DFT results

β-Si3N4(0001) with 6.0 Si-H and 6.0 NH per nm², reaction Si-H* + HfCp(NMe2)3 → Si-Hf(C5H5)(NMe2)2* + HNMe2 (HfCp(NMe2)3 = (cyclopentadienyl)tris(dimethylamido)hafnium), 1.50 nm² cell; optB88-vdW//r2SCAN+rVV10 (remark: r2SCAN+rVV10 missed its lab check on barriers; a lower path may exist); activation barrier relative to the adsorbed state 1.90 eV; transition-state energy relative to the separated reactants 0.97 eV
bare Ta(110), reaction SiMe3(NMe2) → SiMe3* + NMe2* (SiMe3(NMe2) = (dimethylamino)trimethylsilane), 1.23 nm² cell; r2SCAN+rVV10 (remark: an unconfirmed saddle); TS imaginary frequency (lower bound) 88 cm⁻¹
bare TiN(100), reaction [C4H9S]* + InMe3 → Me* + [C4H9S]InMe2 (InMe3 = trimethylindium) at a full inhibitor layer of butanethiol (bound by BuSH → C4H9S* + ½ H2; 5.6 per nm²), 1.78 nm² cell, gas at 10 Pa; transition-state theory on rev-vdW-DF2//r2SCAN+rVV10 (remark: not checked against measurements; from a constrained structure, not a true saddle; its electronic state is in doubt; the constraint may raise the top; the reference layer relaxed to a lower form; with estimated vibrations); kB T² d ln k/dT for the reaction from the adsorbed state at 250 °C 2.18 eV; log10 of the first-order rate constant for reaction of the adsorbed species, in s⁻¹, at 250 °C -9.8
hydroxylated monoclinic HfO2(-111), with 2.3 terminal OH and 2.3 bridging OH per nm², reaction O-H* + MoO2Cl2 → O-MoO2Cl* + HCl at a full inhibitor layer of butanethiol (bound by BuSH + OH* → C4H9S* + H2O; 3.8 per nm²), less one molecule per cell,, 1.31 nm² cell, gas at 10 Pa; transition-state theory on r2SCAN+rVV10 (remark: not checked against measurements; from a constrained structure, not a true saddle; with estimated vibrations); log10(net TOF / s⁻¹) at 250 °C, without competing reactions -1.9; log10(net TOF / s⁻¹) at 400 °C, without competing reactions 1.8; log10(net TOF / s⁻¹) at 550 °C, without competing reactions 2.4
clean Ru(0001) surface, reaction [C8H20NSi]* + Hf(NMe2)4 → NMe2* + [C8H20NSi]Hf(NMe2)3* (Hf(NMe2)4 = tetrakis(dimethylamido)hafnium) at a full inhibitor layer of butyl(dimethylamino)dimethylsilane (bound by SiMe2(nBu)(NMe2) → SiC8H20N* + ½ H2; 1.9 per nm²), less one molecule per cell,, 1.57 nm² cell, gas at 10 Pa; transition-state theory on optB88-vdW//r2SCAN+rVV10 (remark: not checked against measurements; from a constrained structure, not a true saddle; with estimated vibrations); log10 of the first-order rate constant for reaction of the adsorbed species, in s⁻¹, at 250 °C -9.0
clean W(110) surface, reaction Mo(NMe2)4 → C8H23MoN4* + H* (by C-H scission; Mo(NMe2)4 = tetrakis(dimethylamido)molybdenum) at a full inhibitor layer of butanethiol (bound by BuSH → C4H9S* + ½ H2; 6.1 per nm²), less one molecule per cell,, 1.48 nm² cell; rev-vdW-DF2//r2SCAN+rVV10 (remark: not checked against measurements; from a constrained structure, not a true saddle; the reference layer relaxed to a lower form); transition-state energy relative to the separated reactants 3.96 eV; activation barrier relative to the adsorbed state 4.47 eV; ΔETS, inhibited minus uninhibited surface, each at its best site 7.79 eV
a-Al2O3 slab with 7.2 surface OH per nm², reaction O-H* + MoCl5 → O-MoCl4* + HCl at a full inhibitor layer of pinacolborane (bound by HBpin + H* → BC6H12O2* + H2; 2.7 per nm²), less one molecule per cell,, 1.11 nm² cell, gas at 10 Pa; transition-state theory on r2SCAN+rVV10 (remark: not checked against measurements; one patch of a glass that a learned potential made; the slab has a lower form; with estimated vibrations); log10(A / s⁻¹) for the reaction from the adsorbed state at 400 °C 13.2; log10 of the first-order rate constant for reaction of the adsorbed species, in s⁻¹, at 400 °C 4.9
amorphous SiO2 with a methylated surface, used as a model of SiOCH, having 2.8 Si-CH3 and 1.4 OH per square nanometer, reaction O-H* + Ru(EtCp)2 → O-Ru(EtCp)* + EtCpH (Ru(EtCp)2 = bis(ethylcyclopentadienyl)ruthenium) at a full inhibitor layer of (3-aminopropyl)triethoxysilane (bound by APTES + H* → SiC7H18NO2* + C2H6O; 0.7 per nm²), 1.45 nm² cell; r2SCAN+rVV10 (remark: one patch of a glass that a learned potential made; the slab may have a lower form); TS bond length of the reacting H–C pair 1.34 Å; TS bond length of the reacting Ru–O pair 2.15 Å; TS bond length of the reacting O–H pair 1.27 Å; shortest of 5 reacting Ru–C distances in the TS geometry 2.28 Å; reacting Ru-C distance at the transition state, longest of 5 3.10 Å
bare Cu(111), bis(ethylcyclopentadienyl)ruthenium adsorbed on a full inhibitor layer of imidazole (bound by imidazole → C3H3N2* + ½ H2; 6.1 per nm²), less one molecule per cell,, 1.48 nm² cell; transition-state theory on optB88-vdW//r2SCAN+rVV10 (remark: not checked against measurements; with estimated vibrations); Arrhenius desorption activation energy of the intact molecule at 250 °C 0.76 eV; lg(k_des/s⁻¹), molecular desorption, T = 150 °C 9.2; lg(k_des/s⁻¹), molecular desorption, T = 250 °C 11.0; lg(k_des/s⁻¹), molecular desorption, T = 350 °C 12.1
Mo(110) + (2×1)-O(3-fold hollow) at θ = 1/2, reaction MoO2Cl2 → MoO2Cl* + Cl* at a full inhibitor layer of butanethiol (bound by BuSH → C4H9S* + ½ H2; 5.0 per nm²), less one molecule per cell,, 1.82 nm² cell, gas at 10 Pa; transition-state theory on r2SCAN+rVV10 (remark: not checked against measurements; from a constrained structure, not a true saddle; the reference layer relaxed to a lower form; the top may be a constrained point on the way into the layer; with estimated vibrations); log10(A / s⁻¹) for the reaction from the adsorbed state at 400 °C 12.2; log10 of the first-order rate constant for reaction of the adsorbed species, in s⁻¹, at 400 °C 8.9
a-Si2N2O with NH2, OH and NH surface densities of 1.7, 3.4 and 3.4 nm⁻², tetrakis(dimethylamido)hafnium adsorbed on a full inhibitor layer of (dimethylamino)trimethylsilane (bound by SiMe3(NMe2) + H* → SiC3H9* + C2H7N; 2.5 per nm²), 1.18 nm² cell, gas at 10 Pa; transition-state theory on r2SCAN+rVV10 (remark: not checked against measurements; one patch of a glass that a learned potential made; the slab has a lower form; with estimated vibrations); log10 of the fractional coverage of physisorbed or chemisorbed intact molecules in equilibrium with the gas at 250 °C, not counting reactions -9.5
clean Rh(111) surface, reaction Ru(EtCp)2 → C14H17Ru* + H* (by C-H scission; Ru(EtCp)2 = bis(ethylcyclopentadienyl)ruthenium) at a full inhibitor layer of (dimethylamino)trimethylsilane (bound by SiMe3(NMe2) → SiC5H14N* + ½ H2; 2.0 per nm²), 0.99 nm² cell, gas at 10 Pa; transition-state theory on r2SCAN+rVV10 (remark: not checked against measurements; crowded by its periodic images; r2SCAN+rVV10's magnetism here may be an artefact; with estimated vibrations); kB T² d ln k/dT for the reaction from the adsorbed state at 250 °C 0.87 eV; log10(A / s⁻¹) for the reaction from the adsorbed state at 250 °C 13.0; log10 of the first-order rate constant for reaction of the adsorbed species, in s⁻¹, at 250 °C 4.7
Si(100)-(2×1), with one H on each dimer atom, carrying the product of MoOCl4 → MoOCl3* + Cl* (opening one of the surface's Si-Si bonds), reaction MoCl3(μ-O)* + H2 → MoHCl2(μ-O)* + HCl, 1.18 nm² cell, gas at 10 Pa; transition-state theory on rev-vdW-DF2//r2SCAN+rVV10 (remark: not checked against measurements; other bonds change too; the precursor's own reaction is doubtful); Arrhenius-form activation energy for release of the gaseous product from the surface at 250 °C 0.24 eV; common logarithm of k_des in s⁻¹ for the volatile product at 250 °C 12.3
hydroxylated (0001) surface of hexagonal La2O3 with 10.0 OH groups per nm², reaction O-H* + Ru(EtCp)2 → O-Ru(EtCp)* + EtCpH (Ru(EtCp)2 = bis(ethylcyclopentadienyl)ruthenium) at a full inhibitor layer of aniline (bound by aniline + OH* → C6H6N* + H2O; 3.3 per nm²), less one molecule per cell,, 1.20 nm² cell, gas at 10 Pa; transition-state theory on rev-vdW-DF2//r2SCAN+rVV10 (remark: not checked against measurements; the slab has a lower form; the surface has many forms, and lower ones may exist; with estimated vibrations); kB T² d ln k/dT for the reaction from the adsorbed state at 250 °C 2.63 eV; log10 of the first-order rate constant for reaction of the adsorbed species, in s⁻¹, at 250 °C -12.5; lg of the reactive collision probability at the surface at 250 °C -24.2